First-principles data

According to HSE06 on r²SCAN geometries, 3C-SiC (F-43m) with Ge on 1.56% of the C sites (7.6×10²⁰ cm⁻³) (periodic array of neutral dopants, at the undoped r2SCAN lattice, no spin-orbit coupling) (remark: not checked against measurements; the valence band edge is ill-defined) has a mean energy of the Ge p level in the valence band (above the valence band edge) of -0.19 eV, a bottom of the Ge p level in the valence band (above the valence band edge) of -0.22 eV, a top of the Ge p level in the valence band (above the valence band edge) of -0.17 eV, a filling of the Ge p level in the valence band of 100 % and a share on Ge of the Ge p level in the valence band of 31 %.